DFT results

| Formula | Theory | Remark | Em of the substitutional Ta–Ru vacancy pair along [0001] [eV] | Em of the substitutional Ta–Ru vacancy pair along [5-720] [eV] |
|---|---|---|---|---|
| Ta diffusion along the Σ13 (31-40)[0001] symmetric tilt grain boundary in hcp Ru | DFT (r2SCAN) | this method missed its lab check | 1.73 | 2.07 |